Q: What does r2SCAN+rVV10 give for the reaction Al* + F* + Zn(C2H5)2(g) → Al(C2H5)* + ZnF(C2H5)(g) at a top Al atom (originally bonded to 4 F and 2 O) on amorphous form of AlOF (rebuilt surface geometry, in-plane cell area 1.39 nm²) (remark: not checked against measurements; one site of one small amorphous model)?
A: The ΔE of ligand uptake is 0.89 eV.

Q: What does HSE06-D3(BJ)//r2SCAN+rVV10 give for the reaction In* + F* + Ga(NMe2)3(g) → In(NMe2)* + GaF(NMe2)2(g) at a top In atom (originally bonded to 3 O and 3 F) on fluorinated (111) surface of cubic bixbyite In2O3, 3.4 F atoms/nm² (lateral cell area of 1.78 nm²) (remark: not checked against measurements)?
A: The ΔE of ligand uptake is -0.04 eV.

Task: estimate the ωB97M-V//r2SCAN+rVV10 result for the reaction Hf* + F* + Zn(C2H5)2(g) → Hf(C2H5)* + ZnF(C2H5)(g) at a top Hf atom (originally bonded to 5 F and 1 O) on F-covered amorphous HfO2 (6.7 F atoms/nm²) (lateral cell area of 1.19 nm²) (remark: not checked against measurements; one patch of a glass that a learned potential made; the surface is metastable, as it has a lower form).
Answer: ΔE of ligand uptake 1.04 eV

Q: What does HSE06-D3(BJ)//r2SCAN+rVV10 give for the reaction Sc* + F* + HCOOH(g) → Sc(HCOO)* + HF(g) at a top Sc atom (originally bonded to 5 F) on ScF3(100) (5-fold-coordinated site) (lateral cell area of 1.62 nm²) (remark: not checked against measurements)?
A: The ΔE of ligand uptake is -0.73 eV.

Task: estimate the RPBE//r2SCAN+rVV10 result for the reaction ZrH3* + F* + H2(g) → ZrH4* + HF(g) at a top Zr atom (originally bonded to already come out onto the surface, 6.4 Å from its site, and has 6 F) on fluorinated monoclinic ZrO2(-111), with 18.0 F per nm² (in a rebuilt form of the surface, 1.33 nm² cell) (remark: not checked against measurements; includes a rearrangement of the surface; the surface has many rebuilt forms, and lower ones may exist; the surface is metastable, as it has a lower form).
Answer: ΔE of ligand uptake 2.00 eV

Task: estimate the ωB97M-V//r2SCAN+rVV10 result for the reaction Hf(CH3)* + F* + CH4(g) → Hf(CH3)2* + HF(g) at a top Hf atom (originally bonded to 6 F) on amorphous form of HfF4 (lateral cell area of 1.39 nm²) (remark: not checked against measurements; one site of one small amorphous model).
Answer: ΔE of ligand uptake 2.40 eV

Q: What does HSE06-D3(BJ)//r2SCAN+rVV10 give for the reaction Ga* + NH3(g) → Ga(NH3)* at a top Ga atom (originally bonded to 3 F and 2 O) on fluorinated β-Ga2O3(010), with 11.6 F per nm² (1.37 nm² cell) (remark: not checked against measurements; the surface is metastable, as it has a lower form)?
A: The ΔE of ligand uptake is -2.16 eV.

Q: What does ωB97M-V//r2SCAN+rVV10 give for the reaction Al(acac)* + F* + Hacac(g) → Al(acac)2* + HF(g) at the added Al atom (originally bonded to 5 F) on α-AlF3(01-12) with one added AlF3 unit (1.92 nm² cell) (remark: not checked against measurements; a state may be metastable)?
A: The ΔE of ligand uptake is -0.64 eV.